| Compound | Symmetry | System | Theory | Remark | Result |
|---|---|---|---|---|---|
| LiBeSb | P63mc | electron carriers | HSE06 + spin-orbit coupling | - | thermoelectric power at 900 K and a carrier density of 1e+18 cm⁻³ -691 uV/K; thermoelectric power at 900 K and a carrier density of 1e+19 cm⁻³ -502 uV/K; thermoelectric power at 900 K and a carrier density of 1e+20 cm⁻³ -308 uV/K; thermoelectric power at 900 K and a carrier density of 1e+21 cm⁻³ -148 uV/K |
| D024 HfPd3 | - | p-type transport | HSE06 + spin-orbit coupling | - | thermoelectric power at 900 K and a carrier density of 1e+18 cm⁻³ 6 uV/K; thermoelectric power at 900 K and a carrier density of 1e+19 cm⁻³ 5 uV/K; thermoelectric power at 900 K and a carrier density of 1e+20 cm⁻³ 5 uV/K; thermoelectric power at 900 K and a carrier density of 1e+21 cm⁻³ 6 uV/K |
| YbAgBi | P63mc | p-type transport | r2SCAN + spin-orbit coupling | The undoped crystal's own electrons and holes change the coefficient by 10 μV/K or more up to 10²¹ per cm³ at 300 K, up to 10²¹ at 600 K and up to 10²¹ at 900 K, and the second set's often at heavier doping and lower temperature too. Those values, of which some even have their sign reversed, hang on the overlap, and on giving electrons and holes the same relaxation time. r2SCAN can close a real gap | thermoelectric power at 900 K and a carrier density of 1e+18 cm⁻³ -83 uV/K; thermoelectric power at 900 K and a carrier density of 1e+19 cm⁻³ -83 uV/K; thermoelectric power at 900 K and a carrier density of 1e+20 cm⁻³ -83 uV/K; thermoelectric power at 900 K and a carrier density of 1e+21 cm⁻³ -89 uV/K |
| SrGaAlS4 | P4/nbm | electron carriers | r2SCAN + spin-orbit coupling | - | thermoelectric power at 900 K and a carrier density of 1e+18 cm⁻³ -535 uV/K; thermoelectric power at 900 K and a carrier density of 1e+19 cm⁻³ -339 uV/K; thermoelectric power at 900 K and a carrier density of 1e+20 cm⁻³ -163 uV/K |
| HgCdTe2 | R3m | p-type transport | HSE06 + spin-orbit coupling | - | thermoelectric power at 900 K and a carrier density of 1e+18 cm⁻³ -87 uV/K; thermoelectric power at 900 K and a carrier density of 1e+19 cm⁻³ 308 uV/K; thermoelectric power at 900 K and a carrier density of 1e+20 cm⁻³ 208 uV/K; thermoelectric power at 900 K and a carrier density of 1e+21 cm⁻³ 75 uV/K |
| Ba2WS5 | I4mm | electron carriers | HSE06 + spin-orbit coupling | - | thermoelectric power at 900 K and a carrier density of 1e+18 cm⁻³ -641 uV/K; thermoelectric power at 900 K and a carrier density of 1e+19 cm⁻³ -453 uV/K; thermoelectric power at 900 K and a carrier density of 1e+20 cm⁻³ -260 uV/K; thermoelectric power at 900 K and a carrier density of 1e+21 cm⁻³ -99 uV/K |
| Ba4YSbO8 | Cmmm | electrons | HSE06 + spin-orbit coupling | - | thermoelectric power at 900 K and a carrier density of 1e+18 cm⁻³ -568 uV/K; thermoelectric power at 900 K and a carrier density of 1e+19 cm⁻³ -371 uV/K; thermoelectric power at 900 K and a carrier density of 1e+20 cm⁻³ -187 uV/K; thermoelectric power at 900 K and a carrier density of 1e+21 cm⁻³ -68 uV/K |
| Ba2GeO4 | P21/c | holes | HSE06 + spin-orbit coupling | - | thermoelectric power at 900 K and a carrier density of 1e+18 cm⁻³ 824 uV/K; thermoelectric power at 900 K and a carrier density of 1e+19 cm⁻³ 626 uV/K; thermoelectric power at 900 K and a carrier density of 1e+20 cm⁻³ 428 uV/K; thermoelectric power at 900 K and a carrier density of 1e+21 cm⁻³ 235 uV/K |
| Cs2TiF6 | Fm-3m | p-type transport | HSE06 + spin-orbit coupling | The holes are so heavy that they may hop rather than move in bands, which the calculation assumes | thermoelectric power at 900 K and a carrier density of 1e+18 cm⁻³ 983 uV/K; thermoelectric power at 900 K and a carrier density of 1e+19 cm⁻³ 785 uV/K; thermoelectric power at 900 K and a carrier density of 1e+20 cm⁻³ 586 uV/K; thermoelectric power at 900 K and a carrier density of 1e+21 cm⁻³ 389 uV/K |
| AsPO5 | P212121 | holes | r2SCAN + spin-orbit coupling | The holes are so heavy that they may hop rather than move in bands, which the calculation assumes | thermoelectric power at 900 K and a carrier density of 1e+18 cm⁻³ 828 uV/K; thermoelectric power at 900 K and a carrier density of 1e+19 cm⁻³ 630 uV/K; thermoelectric power at 900 K and a carrier density of 1e+20 cm⁻³ 431 uV/K; thermoelectric power at 900 K and a carrier density of 1e+21 cm⁻³ 229 uV/K |
| Zn3In2Te6 | R3 | electron carriers | HSE06 + spin-orbit coupling | - | thermoelectric power at 900 K and a carrier density of 1e+18 cm⁻³ -484 uV/K; thermoelectric power at 900 K and a carrier density of 1e+19 cm⁻³ -303 uV/K; thermoelectric power at 900 K and a carrier density of 1e+20 cm⁻³ -194 uV/K; thermoelectric power at 900 K and a carrier density of 1e+21 cm⁻³ -103 uV/K |
| CsV3O8 | P21/m | electron carriers | r2SCAN + spin-orbit coupling | - | thermoelectric power at 900 K and a carrier density of 1e+18 cm⁻³ -736 uV/K; thermoelectric power at 900 K and a carrier density of 1e+19 cm⁻³ -537 uV/K; thermoelectric power at 900 K and a carrier density of 1e+20 cm⁻³ -339 uV/K; thermoelectric power at 900 K and a carrier density of 1e+21 cm⁻³ -141 uV/K |
| CrVO4-type TlPO4 | - | electron carriers | HSE06 + spin-orbit coupling | - | thermoelectric power at 900 K and a carrier density of 1e+18 cm⁻³ -500 uV/K; thermoelectric power at 900 K and a carrier density of 1e+19 cm⁻³ -304 uV/K; thermoelectric power at 900 K and a carrier density of 1e+20 cm⁻³ -130 uV/K |
| BiInO3 | R3c | electrons | r2SCAN + spin-orbit coupling | - | thermoelectric power at 900 K and a carrier density of 1e+18 cm⁻³ -764 uV/K; thermoelectric power at 900 K and a carrier density of 1e+19 cm⁻³ -566 uV/K; thermoelectric power at 900 K and a carrier density of 1e+20 cm⁻³ -368 uV/K; thermoelectric power at 900 K and a carrier density of 1e+21 cm⁻³ -172 uV/K |
| PtSeO3 | P21/m | p-type transport | HSE06 + spin-orbit coupling | - | thermoelectric power at 900 K and a carrier density of 1e+18 cm⁻³ 808 uV/K; thermoelectric power at 900 K and a carrier density of 1e+19 cm⁻³ 610 uV/K; thermoelectric power at 900 K and a carrier density of 1e+20 cm⁻³ 412 uV/K; thermoelectric power at 900 K and a carrier density of 1e+21 cm⁻³ 216 uV/K |
| MgCdZn2Se4 | I-42m | electron carriers | HSE06 + spin-orbit coupling | - | thermoelectric power at 900 K and a carrier density of 1e+18 cm⁻³ -400 uV/K; thermoelectric power at 900 K and a carrier density of 1e+19 cm⁻³ -211 uV/K; thermoelectric power at 900 K and a carrier density of 1e+20 cm⁻³ -73 uV/K |
| cubic perovskite BaZrO3 | - | electron carriers | HSE06 + spin-orbit coupling | - | thermoelectric power at 900 K and a carrier density of 1e+18 cm⁻³ -688 uV/K; thermoelectric power at 900 K and a carrier density of 1e+19 cm⁻³ -490 uV/K; thermoelectric power at 900 K and a carrier density of 1e+20 cm⁻³ -296 uV/K; thermoelectric power at 900 K and a carrier density of 1e+21 cm⁻³ -128 uV/K |
| Ca3(BH4)3(BO3) | Cmc21 | electron carriers | HSE06 + spin-orbit coupling | - | thermoelectric power at 900 K and a carrier density of 1e+18 cm⁻³ -631 uV/K; thermoelectric power at 900 K and a carrier density of 1e+19 cm⁻³ -434 uV/K; thermoelectric power at 900 K and a carrier density of 1e+20 cm⁻³ -242 uV/K; thermoelectric power at 900 K and a carrier density of 1e+21 cm⁻³ -86 uV/K |
| CsHS2O6F2 | C2/c | p-type transport | HSE06 + spin-orbit coupling | The holes are so heavy that they may hop rather than move in bands, which the calculation assumes | thermoelectric power at 900 K and a carrier density of 1e+18 cm⁻³ 789 uV/K; thermoelectric power at 900 K and a carrier density of 1e+19 cm⁻³ 591 uV/K; thermoelectric power at 900 K and a carrier density of 1e+20 cm⁻³ 392 uV/K; thermoelectric power at 900 K and a carrier density of 1e+21 cm⁻³ 187 uV/K |
| sulvanite Cu3NbS4 | P-43m | holes | r2SCAN + spin-orbit coupling | - | thermoelectric power at 900 K and a carrier density of 1e+18 cm⁻³ 757 uV/K; thermoelectric power at 900 K and a carrier density of 1e+19 cm⁻³ 558 uV/K; thermoelectric power at 900 K and a carrier density of 1e+20 cm⁻³ 362 uV/K; thermoelectric power at 900 K and a carrier density of 1e+21 cm⁻³ 178 uV/K |
| Ag4SnP10 | R3m | electrons | HSE06 + spin-orbit coupling | - | thermoelectric power at 900 K and a carrier density of 1e+18 cm⁻³ -39 uV/K; thermoelectric power at 900 K and a carrier density of 1e+19 cm⁻³ -73 uV/K; thermoelectric power at 900 K and a carrier density of 1e+20 cm⁻³ -95 uV/K |
| Ba2Ga2SiO7 | P21 | holes | HSE06 + spin-orbit coupling | The holes are so heavy that they may hop rather than move in bands, which the calculation assumes | thermoelectric power at 900 K and a carrier density of 1e+18 cm⁻³ 784 uV/K; thermoelectric power at 900 K and a carrier density of 1e+19 cm⁻³ 586 uV/K; thermoelectric power at 900 K and a carrier density of 1e+20 cm⁻³ 387 uV/K; thermoelectric power at 900 K and a carrier density of 1e+21 cm⁻³ 183 uV/K |
| Ge2TeSe | R-3m | p-type transport | r2SCAN + spin-orbit coupling | The undoped crystal's own electrons and holes change the coefficient by 10 μV/K or more up to 10¹⁸ per cm³ at 600 K and up to 10¹⁹ at 900 K, and the second set's often at heavier doping and lower temperature too. Those values hang on the gap, and on giving electrons and holes the same relaxation time. r2SCAN usually makes a gap too narrow. HSE06 gives these bands a gap of 0.44 eV | thermoelectric power at 900 K and a carrier density of 1e+18 cm⁻³ 58 uV/K; thermoelectric power at 900 K and a carrier density of 1e+19 cm⁻³ 141 uV/K; thermoelectric power at 900 K and a carrier density of 1e+20 cm⁻³ 198 uV/K |
| Cu2HgSiTe2S2 | C2 | electrons | r2SCAN + spin-orbit coupling | The undoped crystal's own electrons and holes change the coefficient by 10 μV/K or more up to 10¹⁸ per cm³ at 600 K and up to 10¹⁹ at 900 K, and the second set's often at heavier doping and lower temperature too. Those values hang on the gap, and on giving electrons and holes the same relaxation time. r2SCAN usually makes a gap too narrow. HSE06 gives these bands a gap of 0.96 eV | thermoelectric power at 900 K and a carrier density of 1e+18 cm⁻³ -190 uV/K; thermoelectric power at 900 K and a carrier density of 1e+19 cm⁻³ -272 uV/K; thermoelectric power at 900 K and a carrier density of 1e+20 cm⁻³ -172 uV/K |